Formula, Space group, Method, Remark, Mixing energy relative to WMoGeSi₃ and WTaGeSi₃ in the P4mm structure [meV per atom]
W₂TaMoGe₂Si₆, "I4mm, tetragonal", DFT (LDA), doubtful: it includes the strain energy of another functional's geometry, 9.217